DFT results

At the r2SCAN+rVV10 level, a free-standing (001) film of 4 cation layers cut from non-polar orthorhombic (Pbcn) HfO2 (indexed on a 4.9 × 5.7 × 5.2 Å cell, bare) (remark: not checked against measurements; the k-mesh can miss a band edge) shows an electron affinity E_vac − E_C (bulk E_C, avg. of both faces) of 2.32 eV.
At the r2SCAN+rVV10 level, Ru_5 cluster supported on a WS₂ monolayer (most stable isomer lying flat on the surface) (remark: the flat form isn't level) shows a shortest Ru-Ru distance in the cluster of 2.38 Å, a shortest interatomic distance to S in the surface of 2.16 Å, a total Bader charge of the cluster of 0.90 e, a Hirshfeld-partitioned net spin moment on the supported cluster of 5.4 μ_B and a cluster–support adhesion energy, E_adh (gas-phase cluster fixed in the adsorbed geometry as reference, positive for binding) of 5.29 eV.
At the PBEsol ΔSCF on HSE06 geometries level, an N atom (bonded to 1 Al at 1.91 Å and 3 Ga at 1.94 to 1.97 Å; 3.2 Å from the defect's centre; 6.1 Å into the Al0.25Ga0.75N from the interface at the N face (000-1) of Al0.25Ga0.75N) at an N vacancy (charge +1; 6.1 Å into the Al0.25Ga0.75N from the interface at the N face (000-1) of Al0.25Ga0.75N) in a stack of Al₂O₃/Al₀.₂₅Ga₀.₇₅N(0001) (remark: atoms' shifts narrowly missed their lab check; one small model of the interface; the glass has partly ordered) shows a XPS binding-energy shift of N 1s from the same atom's defect-free value of 0.38 eV, a ΔE_B^initial(N 1s) vs. the same atom without the defect of 0.50 eV and a ΔE_B^final(N 1s), screening term only, vs. the same atom without the defect of -0.12 eV.
According to r2SCAN + Boltzmann transport, D019 MoRh₃ (remark: this method missed its lab check) has an EMFP at 295 K, ∥ a (ρλ product / phonon-limited resistivity) of 4.95 nm, an electron mean free path in the c direction at 295 K, as the ρλ product over the electron-phonon resistivity of 3.98 nm, an a-axis electron mean free path at 295 K (current-weighted average) of 6.69 nm and a current-weighted electron mean free path along the c axis at 295 K of 5.52 nm.
At the DFT-r2SCAN level, an O atom (bonded to 2 In and 1 Zn at 2.00 to 2.05 Å) in low-density a-InGaZnO₄ (ρ = 5.24 g/cm³) (defect-free, melt-quenched sample 2) (remark: such values missed their lab check; a learned potential made the glass) shows a ¹⁷O quadrupole coupling constant (C_Q) of 4.60 MHz and a quadrupole asymmetry parameter η of 0.61.
At the harmonic transition-state theory on RPBE//rev-vdW-DF2 level, TaNCl₄* dissociation into TaCl₄* and N* on the N-terminated ε-TaN(101̄1) surface (remark: the barrier may be far too high, as the path may not begin at the reactant's lowest pose; only an estimate, as no saddle converged) shows a log₁₀ of the forward rate constant k_f (s⁻¹) at 200 °C of 2.0, a log₁₀ of the forward rate constant k_f (s⁻¹) at 300 °C of 3.7, a log₁₀ of the forward rate constant k_f (s⁻¹) at 400 °C of 4.9 and a log10 of the reverse reaction rate per site in s⁻¹ at unit coverages and 300 °C of -1.0.
According to DFT-r2SCAN, the point defect Ni_Ge in α-Ge (total magnetic moment 2 μB for q = 0 and 1 μB for q = -1) (remark: the spin is unsure; such values missed their lab check) has an accepting-mode phonon energy ħΩ for charge state 0, along the 0/-1 configuration coordinate of 9 meV, a ΔE_rel at q = -1, initial geometry q = 0 of 0.02 eV, a Huang–Rhys factor on the q = -1 potential energy surface, starting from the q = 0 structure of 1.8, an accepting-mode phonon energy ħΩ for charge state -1, along the 0/-1 configuration coordinate of 10 meV and a photoluminescence linewidth at 0 K for recombination of a conduction-band electron with the defect in charge state 0 of 0.03 eV.
According to HISS, Sn on Ga's site with added H near the interface of amorphous Al2O3 on amorphous InGa3Zn2O8 (0.7 Å into the amorphous InGa3Zn2O8 from interface 1) (remark: one site in one model; the glass itself may hold the carrier; an unsure charge correction; the same calculation in HSE06 missed its lab check) has a trap energy E_T − E_V for the +2/0 transition, with respect to the a-InGa₃Zn₂O₈ valence band of 3.39 eV.
According to HSE06 (partly with r2SCAN force constants) + T-matrix and Boltzmann transport, the point defect Ir_C in 3C-SiC (q = +1, n_def = 1 × 10²⁰ cm⁻³, no scattering by free carriers) (remark: the same calculation in r2SCAN missed its lab check on dopants that give free carriers; the defect's scattering is probably a little low; from a small supercell, whose images affect the defect strongly) has a thermal conductivity (lattice part, 200 K) of 198 W m⁻¹ K⁻¹, a thermal conductivity (lattice part, 400 K) of 147 W m⁻¹ K⁻¹ and a thermal conductivity (lattice part, 600 K) of 114 W m⁻¹ K⁻¹.
According to r2SCAN+rVV10, the reaction Si-O + H2O → Si-OH + H-O of one molecule with one Si-O bond in Si₃₂C₁₆O₄₈H₃₂ supercell representing OSG (SiCOH) with one CH₂ bridge per three oxygen bridges (mean value for 3 representative bonds) (remark: this method missed its lab check on reaction energies; the glass is a bond-switching model) has an energy of the product minus that of the free molecule plus the empty glass of 0.73 eV.
At the LAK on r2SCAN geometries level, a Zn atom (bonded to 4 O at 2.02 to 2.11 Å) in a-In–Ga–Zn–O with cation ratio In:Ga:Zn = 1:1:4 (defect-free, melt-quenched sample 4) (remark: such values missed their lab check; a learned potential made the glass) shows a zinc-67 quadrupolar coupling C_Q of 25.4 MHz.
According to r2SCAN+rVV10 with PBEsol's Born charges and ε∞, (Mg + Ta)-doped rutile TiO₂ (12-f.u. cell, Ti sites substituted with 2 Mg and 4 Ta) (lowest arrangement found, stress-free, space group Cmmm, the ideal rutile cell's axes a ≤ b, single domain at 0 K and fixed strain) (remark: this method missed its lab check; undoped rutile TiO2 comes out much too soft) has a min. principal dielectric constant (static) of 101, a second-largest principal static dielectric constant of 104 and a largest eigenvalue of the static dielectric tensor of 145.